Relaxed structures from a DFT study of Al(MeCp) adsorbed on Al-terminated D023-ZrAl3(110)

They can include metastable forms and reference structures, such as a clean host or a free molecule. Learned potentials proposed many of the starting structures, and made any amorphous part.

A slab (Al67C6H7Zr18), relaxed in rev-vdW-DF2 with the first 48 atoms held:
98
Lattice="12.1265 0 0 -0.2084 12.1247 0 0 0 27.5" pbc="T T F"
Al 6.063 0 6
Al 0.993 1.01 6
Al 8.05 2.021 6
Al 2.979 3.031 6
Al 10.036 4.042 6
Al 4.966 5.052 6
Al -0.104 6.062 6
Al 6.952 7.073 6
Al 1.882 8.083 6
Al 8.938 9.094 6
Al 3.869 10.104 6
Al 10.925 11.114 6
Al 3.529 0.505 7.417
Zr 10.662 1.439 7.417
Zr 5.437 2.602 7.417
Al 0.444 3.537 7.417
Al 7.502 4.546 7.417
Zr 2.508 5.481 7.417
Zr 9.41 6.644 7.417
Al 4.416 7.579 7.417
Al 11.474 8.588 7.417
Zr 6.481 9.523 7.417
Zr 1.256 10.685 7.417
Al 8.389 11.62 7.417
Al 6.063 0 8.834
Al 0.993 1.01 8.834
Al 8.05 2.021 8.834
Al 2.979 3.031 8.834
Al 10.036 4.042 8.834
Al 4.966 5.052 8.834
Al -0.104 6.062 8.834
Al 6.952 7.073 8.834
Al 1.882 8.083 8.834
Al 8.938 9.094 8.834
Al 3.869 10.104 8.834
Al 10.925 11.114 8.834
Zr 3.451 0.581 10.25
Al 10.584 1.516 10.25
Al 5.515 2.525 10.25
Zr 0.522 3.46 10.25
Zr 7.423 4.623 10.25
Al 2.43 5.558 10.25
Al 9.488 6.567 10.25
Zr 4.495 7.502 10.25
Zr 11.396 8.665 10.25
Al 6.403 9.599 10.25
Al 1.334 10.608 10.25
Zr 8.467 11.543 10.25
Al 6.068 0.002 11.592
Al 8.052 2.03 11.571
Al 10.027 4.039 11.57
Al 12.02 6.057 11.588
Al 1.885 8.083 11.59
Al 3.868 10.101 11.589
Al 1.01 1.026 11.73
Al 2.966 3.017 11.722
Al 4.977 5.067 11.725
Al 6.937 7.061 11.725
Al 8.952 9.107 11.722
Al 10.911 11.099 11.729
Zr 10.644 1.457 13.099
Zr 5.441 2.596 13.057
Zr 2.501 5.493 13.057
Zr 9.416 6.639 13.058
Zr 6.469 9.529 13.058
Zr 1.257 10.685 13.07
Al 3.491 0.556 13.363
Al 0.523 3.487 13.356
Al 7.436 4.609 13.428
Al 4.477 7.519 13.408
Al 11.422 8.624 13.362
Al 8.441 11.542 13.356
Al 7.987 2.007 14.201
Al 10.047 4.101 14.2
Al -0.095 6.075 14.241
Al 1.886 8.085 14.248
Al 3.866 10.101 14.247
Al 5.842 12.115 14.249
Al 1.062 0.991 14.56
Al 2.969 3.012 14.559
Al 4.967 5.066 14.557
Al 6.938 7.07 14.556
Al 8.957 9.105 14.558
Al 10.945 11.043 14.554
Al 10.503 1.554 15.808
H 0.724 3.793 17.102
H 11.405 4.791 17.401
H 9.028 3.506 17.513
H 8.232 0.918 17.59
C 9.679 2.639 17.624
C 9.257 1.276 17.661
C 11.102 2.682 17.715
C 11.962 3.907 17.743
C 10.422 0.465 17.786
C 11.555 1.329 17.812
H 10.234 11.503 17.823
H 0.469 1.016 17.878
H 0.188 4.106 18.767

A slab (Al67C6H7Zr18), relaxed in rev-vdW-DF2 with the first 48 atoms held:
98
Lattice="12.1265 0 0 -0.2084 12.1247 0 0 0 27.5" pbc="T T F"
Al 6.063 0 6
Al 0.993 1.01 6
Al 8.05 2.021 6
Al 2.979 3.031 6
Al 10.036 4.042 6
Al 4.966 5.052 6
Al -0.104 6.062 6
Al 6.952 7.073 6
Al 1.882 8.083 6
Al 8.938 9.094 6
Al 3.869 10.104 6
Al 10.925 11.114 6
Al 3.529 0.505 7.417
Zr 10.662 1.439 7.417
Zr 5.437 2.602 7.417
Al 0.444 3.537 7.417
Al 7.502 4.546 7.417
Zr 2.508 5.481 7.417
Zr 9.41 6.644 7.417
Al 4.416 7.579 7.417
Al 11.474 8.588 7.417
Zr 6.481 9.523 7.417
Zr 1.256 10.685 7.417
Al 8.389 11.62 7.417
Al 6.063 0 8.834
Al 0.993 1.01 8.834
Al 8.05 2.021 8.834
Al 2.979 3.031 8.834
Al 10.036 4.042 8.834
Al 4.966 5.052 8.834
Al -0.104 6.062 8.834
Al 6.952 7.073 8.834
Al 1.882 8.083 8.834
Al 8.938 9.094 8.834
Al 3.869 10.104 8.834
Al 10.925 11.114 8.834
Zr 3.451 0.581 10.25
Al 10.584 1.516 10.25
Al 5.515 2.525 10.25
Zr 0.522 3.46 10.25
Zr 7.423 4.623 10.25
Al 2.43 5.558 10.25
Al 9.488 6.567 10.25
Zr 4.495 7.502 10.25
Zr 11.396 8.665 10.25
Al 6.403 9.599 10.25
Al 1.334 10.608 10.25
Zr 8.467 11.543 10.25
Al 8.049 2.024 11.589
Al 10.033 4.042 11.589
Al -0.102 6.068 11.592
Al 1.893 8.086 11.569
Al 3.866 10.093 11.568
Al 5.85 12.123 11.592
Al 1.007 1.026 11.729
Al 2.966 3.018 11.722
Al 4.982 5.065 11.726
Al 6.94 7.057 11.726
Al 8.952 9.108 11.722
Al 10.909 11.1 11.73
Zr 10.661 1.441 13.069
Zr 5.449 2.596 13.058
Zr 2.502 5.485 13.057
Zr 9.416 6.633 13.058
Zr 6.478 9.529 13.057
Zr 1.275 10.668 13.098
Al 3.477 0.585 13.357
Al 0.495 3.502 13.363
Al 7.44 4.607 13.409
Al 4.479 7.517 13.417
Al 11.394 8.641 13.359
Al 8.428 11.569 13.365
Al 6.077 0.01 14.249
Al 8.053 2.025 14.247
Al 10.032 4.04 14.247
Al 1.865 8.021 14.196
Al 3.934 10.121 14.196
Al 12.013 6.051 14.25
Al 0.972 1.079 14.554
Al 2.961 3.021 14.558
Al 4.978 5.058 14.558
Al 6.947 7.061 14.558
Al 8.951 9.113 14.56
Al 10.86 11.135 14.558
Al 1.431 10.56 15.81
H 4.292 8.698 17.047
H 2.959 7.52 17.11
C 3.379 8.416 17.594
C 2.39 9.538 17.641
H 3.688 11.365 17.59
H 0.412 8.481 17.681
C 0.969 9.416 17.707
C 2.691 10.933 17.658
H 1.582 0.621 17.812
C 0.403 10.724 17.815
C 1.469 11.663 17.782
H 11.469 10.958 17.871
H 3.679 8.131 18.616

A slab (Al67C6H7Zr18), relaxed in rev-vdW-DF2 with the first 48 atoms held:
98
Lattice="12.1265 0 0 -0.2084 12.1247 0 0 0 27.5" pbc="T T F"
Al 6.063 0 6
Al 0.993 1.01 6
Al 8.05 2.021 6
Al 2.979 3.031 6
Al 10.036 4.042 6
Al 4.966 5.052 6
Al -0.104 6.062 6
Al 6.952 7.073 6
Al 1.882 8.083 6
Al 8.938 9.094 6
Al 3.869 10.104 6
Al 10.925 11.114 6
Al 3.529 0.505 7.417
Zr 10.662 1.439 7.417
Zr 5.437 2.602 7.417
Al 0.444 3.537 7.417
Al 7.502 4.546 7.417
Zr 2.508 5.481 7.417
Zr 9.41 6.644 7.417
Al 4.416 7.579 7.417
Al 11.474 8.588 7.417
Zr 6.481 9.523 7.417
Zr 1.256 10.685 7.417
Al 8.389 11.62 7.417
Al 6.063 0 8.834
Al 0.993 1.01 8.834
Al 8.05 2.021 8.834
Al 2.979 3.031 8.834
Al 10.036 4.042 8.834
Al 4.966 5.052 8.834
Al -0.104 6.062 8.834
Al 6.952 7.073 8.834
Al 1.882 8.083 8.834
Al 8.938 9.094 8.834
Al 3.869 10.104 8.834
Al 10.925 11.114 8.834
Zr 3.451 0.581 10.25
Al 10.584 1.516 10.25
Al 5.515 2.525 10.25
Zr 0.522 3.46 10.25
Zr 7.423 4.623 10.25
Al 2.43 5.558 10.25
Al 9.488 6.567 10.25
Zr 4.495 7.502 10.25
Zr 11.396 8.665 10.25
Al 6.403 9.599 10.25
Al 1.334 10.608 10.25
Zr 8.467 11.543 10.25
Al 8.047 2.016 11.588
Al 10.038 4.041 11.59
Al -0.105 6.059 11.589
Al 1.887 8.085 11.591
Al 3.87 10.113 11.569
Al 5.846 12.122 11.57
Al 1.004 1.026 11.725
Al 2.964 3.019 11.725
Al 4.98 5.065 11.722
Al 6.938 7.057 11.729
Al 8.955 9.109 11.731
Al 10.911 11.1 11.722
Zr 10.655 1.451 13.057
Zr 5.443 2.598 13.058
Zr 2.496 5.487 13.058
Zr 9.41 6.643 13.07
Zr 6.462 9.54 13.099
Zr 1.259 10.678 13.057
Al 3.463 0.568 13.428
Al 0.504 3.477 13.408
Al 7.449 4.582 13.362
Al 4.467 7.5 13.354
Al 11.435 8.64 13.363
Al 8.469 11.569 13.357
Al 6.076 0.06 14.2
Al 8.058 2.033 14.242
Al 10.039 4.044 14.248
Al 12.019 6.059 14.247
Al 1.869 8.073 14.248
Al 3.804 10.09 14.199
Al 0.994 1.024 14.557
Al 2.965 3.029 14.556
Al 4.984 5.064 14.558
Al 6.972 7.002 14.554
Al 9.006 9.074 14.562
Al 10.914 11.095 14.559
Al 6.302 9.631 15.807
H 8.731 11.759 17.124
H 7.54 0.699 17.41
H 4.9 11.661 17.493
H 3.97 9.12 17.559
C 5.011 9.423 17.642
C 5.503 10.762 17.612
C 6.926 10.732 17.722
H 6.095 7.467 17.817
C 6.131 8.553 17.78
C 7.307 9.358 17.823
C 7.843 11.914 17.757
H 8.328 8.99 17.902
H 8.195 12.098 18.785

A slab (Al67C6H7Zr18), relaxed in rev-vdW-DF2 with the first 48 atoms held:
98
Lattice="12.1265 0 0 -0.2084 12.1247 0 0 0 27.5" pbc="T T F"
Al 6.063 0 6
Al 0.993 1.01 6
Al 8.05 2.021 6
Al 2.979 3.031 6
Al 10.036 4.042 6
Al 4.966 5.052 6
Al -0.104 6.062 6
Al 6.952 7.073 6
Al 1.882 8.083 6
Al 8.938 9.094 6
Al 3.869 10.104 6
Al 10.925 11.114 6
Al 3.529 0.505 7.417
Zr 10.662 1.439 7.417
Zr 5.437 2.602 7.417
Al 0.444 3.537 7.417
Al 7.502 4.546 7.417
Zr 2.508 5.481 7.417
Zr 9.41 6.644 7.417
Al 4.416 7.579 7.417
Al 11.474 8.588 7.417
Zr 6.481 9.523 7.417
Zr 1.256 10.685 7.417
Al 8.389 11.62 7.417
Al 6.063 0 8.834
Al 0.993 1.01 8.834
Al 8.05 2.021 8.834
Al 2.979 3.031 8.834
Al 10.036 4.042 8.834
Al 4.966 5.052 8.834
Al -0.104 6.062 8.834
Al 6.952 7.073 8.834
Al 1.882 8.083 8.834
Al 8.938 9.094 8.834
Al 3.869 10.104 8.834
Al 10.925 11.114 8.834
Zr 3.451 0.581 10.25
Al 10.584 1.516 10.25
Al 5.515 2.525 10.25
Zr 0.522 3.46 10.25
Zr 7.423 4.623 10.25
Al 2.43 5.558 10.25
Al 9.488 6.567 10.25
Zr 4.495 7.502 10.25
Zr 11.396 8.665 10.25
Al 6.403 9.599 10.25
Al 1.334 10.608 10.25
Zr 8.467 11.543 10.25
Al 6.06 0 11.589
Al 8.052 2.026 11.593
Al 10.047 4.044 11.567
Al 12.02 6.052 11.57
Al 1.877 8.081 11.592
Al 3.868 10.107 11.589
Al 1.009 1.023 11.726
Al 2.967 3.015 11.726
Al 4.979 5.066 11.722
Al 6.936 7.058 11.729
Al 8.953 9.109 11.729
Al 10.911 11.101 11.721
Zr 10.656 1.443 13.056
Zr 5.444 2.591 13.059
Zr 2.505 5.487 13.058
Zr 9.428 6.626 13.097
Zr 6.48 9.524 13.069
Zr 1.268 10.679 13.058
Al 3.467 0.566 13.409
Al 0.506 3.475 13.418
Al 7.42 4.599 13.36
Al 4.455 7.527 13.365
Al 11.422 8.667 13.357
Al 8.441 11.585 13.363
Al 10.018 3.979 14.194
Al -0.04 6.079 14.199
Al 1.895 8.094 14.249
Al 3.871 10.108 14.247
Al 5.851 12.123 14.247
Al 8.04 2.009 14.25
Al 1.005 1.016 14.558
Al 2.974 3.019 14.558
Al 4.977 5.071 14.56
Al 6.886 7.094 14.557
Al 8.917 9.162 14.554
Al 10.906 11.104 14.558
Al 9.579 6.515 15.809
H 0.149 4.438 17.025
H 10.861 3.364 17.153
C 11.359 4.238 17.602
C 10.456 5.43 17.644
H 11.887 7.155 17.593
H 8.404 4.524 17.682
C 9.03 5.415 17.709
C 10.86 6.798 17.658
C 8.563 6.761 17.813
C 9.696 7.618 17.778
H 9.681 8.705 17.804
H 7.523 7.075 17.866
H 11.665 3.957 18.623

A slab (Al67C6H7Zr18), relaxed in rev-vdW-DF2 with the first 48 atoms held:
98
Lattice="12.1265 0 0 -0.2084 12.1247 0 0 0 27.5" pbc="T T F"
Al 6.063 0 6
Al 0.993 1.01 6
Al 8.05 2.021 6
Al 2.979 3.031 6
Al 10.036 4.042 6
Al 4.966 5.052 6
Al -0.104 6.062 6
Al 6.952 7.073 6
Al 1.882 8.083 6
Al 8.938 9.094 6
Al 3.869 10.104 6
Al 10.925 11.114 6
Al 3.529 0.505 7.417
Zr 10.662 1.439 7.417
Zr 5.437 2.602 7.417
Al 0.444 3.537 7.417
Al 7.502 4.546 7.417
Zr 2.508 5.481 7.417
Zr 9.41 6.644 7.417
Al 4.416 7.579 7.417
Al 11.474 8.588 7.417
Zr 6.481 9.523 7.417
Zr 1.256 10.685 7.417
Al 8.389 11.62 7.417
Al 6.063 0 8.834
Al 0.993 1.01 8.834
Al 8.05 2.021 8.834
Al 2.979 3.031 8.834
Al 10.036 4.042 8.834
Al 4.966 5.052 8.834
Al -0.104 6.062 8.834
Al 6.952 7.073 8.834
Al 1.882 8.083 8.834
Al 8.938 9.094 8.834
Al 3.869 10.104 8.834
Al 10.925 11.114 8.834
Zr 3.451 0.581 10.25
Al 10.584 1.516 10.25
Al 5.515 2.525 10.25
Zr 0.522 3.46 10.25
Zr 7.423 4.623 10.25
Al 2.43 5.558 10.25
Al 9.488 6.567 10.25
Zr 4.495 7.502 10.25
Zr 11.396 8.665 10.25
Al 6.403 9.599 10.25
Al 1.334 10.608 10.25
Zr 8.467 11.543 10.25
Al 6.066 0 11.59
Al 8.05 2.018 11.59
Al 10.04 4.044 11.592
Al -0.103 6.072 11.569
Al 1.872 8.081 11.568
Al 3.866 10.099 11.591
Al 1.008 1.025 11.723
Al 2.966 3.017 11.726
Al 4.982 5.067 11.729
Al 6.939 7.059 11.722
Al 8.95 9.109 11.725
Al 10.91 11.103 11.725
Zr 10.65 1.446 13.058
Zr 5.438 2.601 13.066
Zr 2.489 5.5 13.096
Zr 9.414 6.638 13.057
Zr 6.474 9.534 13.058
Zr 1.262 10.682 13.058
Al 3.476 0.542 13.366
Al 0.494 3.46 13.354
Al 7.466 4.596 13.361
Al 4.498 7.526 13.358
Al 11.41 8.651 13.429
Al 8.45 11.56 13.408
Al 6.067 0.003 14.247
Al 8.046 2.017 14.248
Al 11.962 6.047 14.198
Al 1.896 8.145 14.196
Al 3.878 10.117 14.248
Al 10.024 4.032 14.25
Al 2.995 2.965 14.545
Al 1.012 1.024 14.56
Al 5.039 5.031 14.556
Al 6.942 7.052 14.56
Al 8.941 9.107 14.556
Al 10.911 11.112 14.556
Al 2.367 5.643 15.807
H 0.08 6.608 17.441
H 2.339 8.095 17.489
C 1.091 6.234 17.586
C 2.279 7.016 17.606
H 3.213 2.667 17.718
H 4.703 3.639 17.705
H 0.789 4.013 17.729
C 1.467 4.865 17.733
C 3.384 6.127 17.777
H 4.433 6.415 17.815
C 2.886 4.794 17.881
C 3.695 3.562 18.138
H 3.808 3.402 19.223
